Computed values

| Crystal | Space group | Case | Functional | Result |
|---|---|---|---|---|
| B-tantalum(V) oxide | - | copper on the tantalum site | HSE06 hybrid DFT | minimum Cu–O interatomic distance in charge state +1 1.86 Å; displacement of Cu from the lattice site in charge state +1 0.49 Å; minimum Cu–O interatomic distance in charge state 0 1.86 Å; displacement of Cu from the lattice site in charge state 0 0.45 Å; minimum Cu–O interatomic distance in charge state -2 1.90 Å; displacement of Cu from the lattice site in charge state -2 0.13 Å |
| monoclinic ordered Hf₀.₅Zr₀.₅O₂ | P2₁, monoclinic | copper interstitial, alloy with ordered site occupancies | r2SCAN meta-GGA | minimum Cu–O interatomic distance in charge state +3 1.81 Å; minimum Cu–O interatomic distance in charge state -1 1.99 Å |